First-principles data

| Crystal | Symmetry | Case | Method | Remark | Result |
|---|---|---|---|---|---|
| rhombohedral Ta2Si3C5 | R3m, no. 160 | Si-site Ga (Ga_Si) (site 3 of 3), 16.7% Ga-doped | WC | - | DOS within ~0.4 eV of EF 0.267 states/eV per atom |
| Al3InSb3As | R3m | - | DFT-PBEsol | doubtful | ε(0) 15.2 |